First-principles data

crystal; system; method; remark; result
aqueous InF2(H2O)-NHIn(OH)2(H2O) + F⁻ reaction (In–N cleavage, InN cluster model); 3 extra explicit H2O, [etchant] = 1 M, incoming ligand coordinates to the metal first; r²SCAN-D4/SMD//B3LYP-D4; "this method missed its lab check; includes the metal's uptake of water; the metal may hold too few waters; forms with a further bridge, which can be much lower, were left out"; "Gibbs free energy of association of the separated reactants into the reactant complex at 25 °C -56.7 kJ mol⁻¹; ΔG_TS1 relative to the sum of the isolated reactants (In–F bond making, T = 25 °C) -26.0 kJ mol⁻¹; ΔG(INT) relative to isolated reactants (bond unbroken, new metal-bound group other than H₂O, T = 25 °C) -64.9 kJ mol⁻¹; relative free energy of TS2 at 25 °C (In-N cleavage, separated reactants taken as zero) 9.4 kJ mol⁻¹; relative free energy of the product complex (PC) at 25 °C, with the sum of the isolated reactants set to zero -71.9 kJ mol⁻¹"
Si–N bond rupture upon H3PO4 attack on the silicon nitride model compound Si(OH)3-NHSiH3 in aqueous media; no further explicit waters, etchant at 1 mol/L, associative path; LC-ωPBE-D3(BJ)/SMD//B3LYP-D4; this method missed its lab check; "Gibbs free energy of association of the separated reactants into the reactant complex at 25 °C 13.7 kJ mol⁻¹; ΔG_TS1 relative to the sum of the isolated reactants (Si–O bond making, T = 25 °C) 28.6 kJ mol⁻¹; ΔG(separated reactants → intermediate adduct) at 25 °C -9.1 kJ mol⁻¹; relative free energy of TS2 at 25 °C (Si-N cleavage, separated reactants taken as zero) 7.0 kJ mol⁻¹; relative free energy of the product complex (PC) at 25 °C, with the sum of the isolated reactants set to zero -47.9 kJ mol⁻¹"
aqueous cleavage of the Si-O bond of Si(SiH3)3-OH (a cluster model of silicon) by OH⁻; 3 additional explicit water molecules, 1 M etchant, associative mechanism; ωB97M-V/SMD//B3LYP-D4; this method missed its lab check; "Gibbs free energy of association of the separated reactants into the reactant complex at 25 °C -18.0 kJ mol⁻¹; ΔG‡(TS1) vs. separated reactants (Si–O formation + H transfer, 25 °C) 32.3 kJ mol⁻¹; ΔG(separated reactants → intermediate adduct) at 25 °C 10.9 kJ mol⁻¹; relative free energy of TS2 at 25 °C (Si-O cleavage, separated reactants taken as zero) 34.4 kJ mol⁻¹; relative free energy of the product complex (PC) at 25 °C, with the sum of the isolated reactants set to zero -14.6 kJ mol⁻¹"
oxidation in aqueous solution of the Si-Si bond in SiF2-Si on an edge of a ten-silicon-atom cage capped with H, mimicking a (100) face, by CH3C(O)OOH together with HF; extra explicit H2O: 3, etchant: 1 M and preassociated, oxidation: multistep; LC-ωPBE-D3(BJ)/SMD//B3LYP-D4; this method missed its lab check; "Gibbs free energy of association of the separated reactants into the reactant complex at 25 °C 22.5 kJ mol⁻¹; ΔG‡(TS1) vs. separated reactants (Si–O formation + H transfer, 25 °C) 38.2 kJ mol⁻¹; ΔG(separated reactants → intermediate adduct) at 25 °C 40.0 kJ mol⁻¹; ΔG(TS2) vs. separated reactants (Si–O forming, Si–Si and O–O breaking, 2 H transfers, 25 °C) 72.3 kJ mol⁻¹; relative free energy of the product complex (PC) at 25 °C, with the sum of the isolated reactants set to zero -502.5 kJ mol⁻¹"
H3O⁺-mediated Si–N bond hydrolysis in SiF3–NHCH3 (SiCN cluster model) in aqueous solution; 3 additional explicit water molecules, 1 M etchant, associative mechanism; r²SCAN-D4/SMD//B3LYP-D4; "this method missed its lab check; probably too high, as the hydronium must stay beside the bond"; "Gibbs free energy of association of the separated reactants into the reactant complex at 25 °C 34.3 kJ mol⁻¹; ΔG_TS1 relative to the sum of the isolated reactants (Si–O bond making, T = 25 °C) 42.5 kJ mol⁻¹; ΔG for forming the first intermediate, an adduct, from the separate reactants at 25 °C -26.3 kJ mol⁻¹; G(TS2) − G(separated reactants) for H transfer at 25 °C -29.3 kJ mol⁻¹; G(INT2, adduct) − G(separated reactants) at 25 °C -39.7 kJ mol⁻¹; G_rel of the 3rd TS (Si–N bond scission with H transfer, T = 25 °C, zero at isolated reactants) 12.2 kJ mol⁻¹"
Ge–Si bond cleavage in GeH2(SiH3)-SiH3 (a cluster model of SiGe) by HF in aqueous solution; extra explicit H2O: 2, etchant: 1 mol/L, pathway: direct, no adduct; PBE0-D3(BJ)/SMD//B3LYP-D4; this method missed its lab check; "Gibbs free energy of association of the separated reactants into the reactant complex at 25 °C 28.7 kJ mol⁻¹; Gibbs free energy of the transition state (Ge–F formation, Ge–Si cleavage, 3 H transfers) relative to the separated reactants at 25 °C 187.4 kJ mol⁻¹; relative free energy of the product complex (PC) at 25 °C, with the sum of the isolated reactants set to zero 37.7 kJ mol⁻¹"
aqueous-phase hydrolysis of the W-O linkage by water in the WO2(OH)-OWO2OH cluster representing WO3; pure-water hydrolysis, 6 explicit water molecules added; LC-ωPBE-D3(BJ)/SMD//B3LYP-D4; "this method missed its lab check; includes the metal's uptake of water; the metal may hold too few waters; forms with a further bridge, which can be much lower, were left out"; "Gibbs free energy of association of the separated reactants into the reactant complex at 25 °C -78.9 kJ mol⁻¹; free energy change from the separate reactants to the W-O bond-breaking transition state at 25 °C -27.7 kJ mol⁻¹; relative free energy of the product complex (PC) at 25 °C, with the sum of the isolated reactants set to zero -42.0 kJ mol⁻¹"
Sn–O bond cleavage in SnF3-OSn(OH)3 (a cluster model of SnO2) by H3PO4 in aqueous solution; 3 extra explicit H2O, [etchant] = 1 M, incoming ligand coordinates to the metal first; LC-ωPBE-D3(BJ)/SMD//B3LYP-D4; "this method missed its lab check; includes the metal's uptake of water; the metal may hold too few waters; forms with a further bridge, which can be much lower, were left out"; "Gibbs free energy of association of the separated reactants into the reactant complex at 25 °C -141.5 kJ mol⁻¹; ΔG(INT) relative to isolated reactants (bond unbroken, new metal-bound group other than H₂O, T = 25 °C) -182.7 kJ mol⁻¹; relative free energy of the product complex (PC) at 25 °C, with the sum of the isolated reactants set to zero -150.2 kJ mol⁻¹"